First-principles data

Fm-3m ScSb(100) on Fm-3m CdF2(110) by r²SCAN+rVV10 -> shortest interatomic distance across the interface 1.96 Å, interface dipole Δ 0.256 eV
Pm-3m TbZn(100) on Fm-3m SrO(100) by r²SCAN+rVV10 -> shortest interatomic distance across the interface 2.36 Å, interface dipole Δ 2.68 eV
fcc Co(111)/hexagonal BN(0001), coincidence cell 2 by r²SCAN+rVV10 -> shortest interatomic distance across the interface 3.11 Å, interface dipole Δ 1.28 eV
cubic Ir(111)/α-Mg3Sb2(0001) by r²SCAN+rVV10 -> shortest interatomic distance across the interface 2.57 Å, interface dipole Δ 1.98 eV
fcc Pt(100)/zircon-type ZrSiO4(110) by r²SCAN+rVV10 -> shortest interatomic distance across the interface 2.08 Å, interface dipole Δ 0.730 eV
fcc Au(111)/vacancy-ordered double perovskite Cs2ZrCl6(111) by r²SCAN+rVV10 -> shortest interatomic distance across the interface 3.24 Å, interface dipole Δ 0.844 eV
rhombohedral LaCuO3(10-14)/cubic AlP(110) by r²SCAN+rVV10 -> shortest interatomic distance across the interface 1.63 Å, interface dipole Δ 0.960 eV
cubic BaO(100)/cubic Si(111), coincidence cell 4 by r²SCAN+rVV10 -> shortest interatomic distance across the interface 1.64 Å
SiO2(001) [P41212]/hexagonal GaN(10-10) by r²SCAN+rVV10 -> shortest interatomic distance across the interface 1.76 Å, interface dipole Δ 0.504 eV
tetragonal TaO2(101)/cubic Si(111) by r²SCAN+rVV10 -> shortest interatomic distance across the interface 1.71 Å, interface dipole Δ -1.57 eV
cubic TaN(100)/cubic NaF(100) by r²SCAN+rVV10 -> shortest interatomic distance across the interface 2.28 Å, interface dipole Δ 2.86 eV
Cmcm FeAl6(111) on P-3m1 MgI2(0001) by r²SCAN+rVV10 -> shortest interatomic distance across the interface 3.51 Å, interface dipole Δ 0.461 eV
C2/m CuAl(10-1) on Pmn21 Cu3AsS4(110) by r²SCAN+rVV10 -> shortest interatomic distance across the interface 2.23 Å, interface dipole Δ -0.650 eV
β-W(100)/hexagonal ZnO(10-10) by r²SCAN+rVV10 -> shortest interatomic distance across the interface 1.88 Å, interface dipole Δ -0.148 eV
fcc Pt(110)/rhombohedral CsGeI3(11-20) by r²SCAN+rVV10 -> shortest interatomic distance across the interface 2.34 Å, interface dipole Δ -0.0460 eV
P63/mmc Nd(0001) on P63mc AlN(0001)B, fit 3 by r²SCAN+rVV10 -> shortest interatomic distance across the interface 2.42 Å
β-W(110)/cubic SiGe(110) by r²SCAN+rVV10 -> shortest interatomic distance across the interface 2.41 Å, interface dipole Δ -0.858 eV
P4/mmm Ba2Nb5O9(001) on Fm-3m LiI(100) by r²SCAN+rVV10 -> shortest interatomic distance across the interface 2.16 Å, interface dipole Δ -1.80 eV
fcc Th(111)/hexagonal AlN(0001)B, coincidence cell 2 by r²SCAN+rVV10 -> shortest interatomic distance across the interface 2.39 Å, interface dipole Δ -0.734 eV
cubic La(111)/fluorite CaF2(111) by r²SCAN+rVV10 -> shortest interatomic distance across the interface 2.60 Å, interface dipole Δ 1.44 eV
hexagonal ZnO(0001)A/benitoite-type BaTiSi3O9(0001) by r²SCAN+rVV10 -> shortest interatomic distance across the interface 1.55 Å, interface dipole Δ 0.168 eV
L21 Co2FeAl(110)/cubic ZnS(110) by r²SCAN+rVV10 -> shortest interatomic distance across the interface 2.43 Å, interface dipole Δ 0.132 eV
tetragonal SnF4(001)/cubic InP(100) by r²SCAN+rVV10 -> shortest interatomic distance across the interface 2.10 Å, interface dipole Δ 1.45 eV
orthorhombic Mo2C(010)/cubic BAs(110) by r²SCAN+rVV10 -> shortest interatomic distance across the interface 1.60 Å, interface dipole Δ -0.924 eV
cubic C(111)/rhombohedral Te4O9(0001) by r²SCAN+rVV10 -> shortest interatomic distance across the interface 1.38 Å
hexagonal Ta2AlC(0001)/α-Ge3N4(10-10) by r²SCAN+rVV10 -> shortest interatomic distance across the interface 2.05 Å, interface dipole Δ 1.21 eV
bcc W(110)/hexagonal AlN(11-20) by r²SCAN+rVV10 -> shortest interatomic distance across the interface 2.12 Å, interface dipole Δ 1.21 eV
fcc Al(100)/tetragonal LaOCl(001) by r²SCAN+rVV10 -> shortest interatomic distance across the interface 3.27 Å, interface dipole Δ 0.266 eV
body-centered tetragonal In(101)/orthorhombic CoAsS(010) by r²SCAN+rVV10 -> shortest interatomic distance across the interface 2.59 Å, interface dipole Δ -1.26 eV
trigonal SiTe2(01-11)/orthorhombic GdAlO3(100) by r²SCAN+rVV10 -> shortest interatomic distance across the interface 1.67 Å, interface dipole Δ 0.0319 eV
tetragonal GeO2(100)/cubic Ge(100) by r²SCAN+rVV10 -> shortest interatomic distance across the interface 1.89 Å, interface dipole Δ 1.79 eV
Fd-3m Si(111) on Fd-3m C(111) by r²SCAN+rVV10 -> shortest interatomic distance across the interface 1.95 Å